Simulation summary

We ran DFT (r2SCAN) on Ti2NbAl2 (space group Immm) and found that its ΔE<sub>f</sub> is -0.34 eV atom⁻¹.
When CaC<sub>2</sub>As<sub>2</sub> (space group P-1, no. 2) is calculated with DFT (r2SCAN), the density is 3.96 g/cc, the ΔE vs. competing phases is 72 meV atom⁻¹, the E<sub>coh</sub> is 5.07 eV atom⁻¹ and the N(E<sub>F</sub>) is 0.12 per eV per atom.
When CrGe<sub>4</sub> (space group Cmmm, no. 65) is calculated with DFT (r2SCAN), the highest magnetic moment on any atom is 2.17 μ_B, the volume magnetization μ<sub>0M</sub> is 0.00 T, the abs((N_↑ − N_↓)/(N_↑ + N_↓)) at E<sub>F</sub> is 0.00 % and the magnetic energy difference ΔE = E<sub>other</sub> − E<sub>FM</sub> (lowest-energy other order) is -18 meV per magnetic atom.
When ZnGaAlO<sub>4</sub> (space group P4<sub>1</sub>22, no. 91) is calculated with DFT (r2SCAN), the ΔE<sub>f</sub> is -2.45 eV atom⁻¹.
We ran r2SCAN+rVV10 on LiCrVSe<sub>4</sub> (space group Imma, no. 74) and found that its atomic volume is 20.4 A^3/atom.
When SrCrCoPdP<sub>3</sub> (space group P4mm, no. 99) is calculated with DFT (r2SCAN), the highest magnetic moment on any atom is 2.78 μ_B, the volume magnetization μ<sub>0M</sub> is 0.00 T, the abs((N_↑ − N_↓)/(N_↑ + N_↓)) at E<sub>F</sub> is 0.00 % and the magnetic energy difference ΔE = E<sub>other</sub> − E<sub>FM</sub> (lowest-energy other order) is -149 meV per magnetic atom.
We ran DFT (r2SCAN) on Ti<sub>8</sub>Ta<sub>6</sub>N<sub>11</sub> (space group R-3m, no. 166) and found that its ΔE<sub>f</sub> is -1.58 eV atom⁻¹.
When Na<sub>4</sub>PdPtTe<sub>4</sub> (space group Pmc2<sub>1</sub>, no. 26) is calculated with r2SCAN+rVV10, the ΔE<sub>f</sub> is -0.78 eV atom⁻¹.